First-principles data

PET-OMAD-S (machine-learned potential) run on Mg₅LaY₄ (space group P4/mmm, No. 123) finished: volume = 27.2 Å3/atom
MACE-MPA-0 (machine-learned potential) run on MoV₃O₈ (space group C2/m, No. 12) finished: volume = 10.8 Å3/atom